Simulation summary

formula; space group; system; theory; electron work function [eV]
In; -; (001) film, about 13 Å thick, with Sn for the outermost In; PBEsol; 4.0
(0 0 1) monoclinic RuPtGeSi surface; P2_1; 9.9 Å thick film; PBE; 4.4
niobium monoboride; -; thin (001)-oriented layer, ≈8 Å thick, Nb → Ta substitution at the outermost Nb sites; PBE; 3.6
MnNbP2; P-3m1; (10-10) surface, 11.5 Å film; optB86b-vdW; 5.1